Task: estimate the DFT (r2SCAN) result for NaPt2Se3 (P63mc).
Answer: electronic permittivity 10.7, ionic permittivity 3.38, refractive index 3.27, birefringence 1.243, reflectance below the gap 0.283 and electronic polarisability 25.1 Å³ per formula unit

Task: estimate the DFT (r2SCAN) result for ZnGaPS (R3m, no. 160).
Answer: rms displacement at 298 K (Zn, c) 0.094 Å, rms displacement at 298 K (Zn, perpendicular to c) 0.103 Å, rms displacement at 298 K (Ga, c) 0.090 Å, rms displacement at 298 K (Ga, perpendicular to c) 0.084 Å, rms displacement at 298 K (P, c) 0.084 Å and rms displacement at 298 K (P, perpendicular to c) 0.080 Å

Q: What does r2SCAN+rVV10 and r2SCAN give for La3CuSnSe7 (P63, no. 173)?
A: The largest shear thickness coupling k2 is 11.3 %, the largest clamped film e31f is 1.08 C/m² and the largest harvesting figure is 6.3 GPa.

Q: What does HSE06 + SOC give for CuScHfSe4 (Imma, no. 74)?
A: The undoped Seebeck coefficient (300 K) is -153 μV/K, the undoped Seebeck coefficient (600 K) is -72 μV/K and the undoped Seebeck coefficient (900 K) is -39 μV/K.

Q: What does r2SCAN+rVV10 give for RhSeF (P3m1, no. 156)?
A: The volume is 16.1 Å³/atom.

Q: What does HSE06 + SOC give for holes in BeAs2 (P21/c, no. 14)?
A: The Seebeck coefficient at 600 K (doping 1e+18 per cm³) is 569 μV/K, the Seebeck coefficient at 600 K (doping 1e+19 per cm³) is 372 μV/K, the Seebeck coefficient at 600 K (doping 1e+20 per cm³) is 182 μV/K and the Seebeck coefficient at 600 K (doping 1e+21 per cm³) is 55 μV/K.

Task: estimate the r2SCAN+rVV10 result for Zn3BeTe4 (P-43m) (at 600 K).
Answer: lattice thermal conductivity 7.1 W/(m K), isotopically pure lattice thermal conductivity 7.3 W/(m K), lattice thermal conductivity in 100 nm grains 3.7 W/(m K), lattice thermal diffusivity 4.7 mm²/s, isochoric heat capacity 1.53 MJ/(m³ K) and heat capacity weighted anharmonic linewidth percent of frequency 2.1

Task: estimate the DFT (r2SCAN) result for orthorhombic perovskite strontium hafnium oxide (Pnma, no. 62).
Answer: mean linear thermal expansion (1000 K) 9.2 ppm/K and mean linear thermal expansion (1300 K) 9.3 ppm/K